First-principles data

1. α-cristobalite SiO2(101) with 4.9 single silanols per nm², intact adsorbed 2,2,6,6-tetramethyl-3,5-heptanedione (enol), coverage 0.61 per nm²: r2SCAN on r2SCAN+rVV10 geometries vacuum-level shift upon adsorption (vs. the adsorbate-free surface) -0.71 eV
2. Ru(0001)-(2×2)-O (0.25 ML, hcp sites) after adsorption of 23.8 F/nm², periodic surface cell, 1.01 nm² in area: r2SCAN+rVV10 (remark: a rebuilt layer, which a real surface needn't reach) mean q_Bader(Ru) before modification, lifted surface Ru bonded to 5 added F atoms 0.24 e, post-modification mean Bader charge, lifted surface Ru bonded to 5 added F 2.27 e, average length of the intact Ru–O back bonds before surface modification (lifted surface Ru bonded to 5 added F) 1.997 Å, mean d(Ru–O) of intact back bonds after modification (lifted surface Ru bearing 5 added F) 1.814 Å
3. amorphous InGaZnO4 of low density (5.53 g/cm³), O atom (bonded to 1 In, 1 Ga and 1 Zn; 2.38 Å from the defect) at an O vacancy (charge 0; the missing O was bonded to 2 In and 2 Ga; nearest metals Ga at 1.7 Å, In at 1.8 Å, In at 2.4 Å, Ga at 2.5 Å and In at 3.3 Å): DFT (r2SCAN) (remark: such values missed their lab check; a learned potential made the glass) oxygen-17 quadrupolar coupling C_Q 5.63 MHz, EFG tensor asymmetry 0.66
4. diamond cubic Si, point defect Tc_{i}, charge -1, spin 1, about Td symmetry, nucleus: Si with 4 Si at 2.35 to 2.36 Å, 5.93 Å from the atom with the most spin, mean of 12 alike: hybrid DFT (HSE06) (remark: sensitive to the k-mesh; the isotropic part lacks core polarization) smallest-magnitude principal value of the ²⁹Si hyperfine tensor -5.14 MHz, intermediate-magnitude principal value of the ²⁹Si hyperfine tensor -5.32 MHz, largest-magnitude principal value of the ²⁹Si hyperfine tensor -6.24 MHz
5. adsorbate-free monoclinic HfO2(001) surface, ordered monolayer of the thiol C18H38S (R-SH → RS* + H*, R = octadecyl, H* on a surface anion), coverage 2.53 molecules nm⁻², 2 per surface cell: BEEF-vdW on rev-vdW-DF2 geometries (remark: not checked against measurements; includes a rearrangement of the surface) monolayer formation energy per molecule from the uncoated substrate and the vapor (negative values favorable) -2.17 eV